{"compound": "monoclinic Ca4CdCuO6", "space_group": "C2/m", "method": "r2SCAN", "volume [Å³/atom]": 13.3}